Calculated properties

r²SCAN+rVV10 with HSE06 band edges run on Li2S (110)/CuInS2 (101) interface, lattice match 2 finished: valence band offset (film relative to the substrate) = -1.24 eV, conduction band offset (film relative to the substrate) = 1.90 eV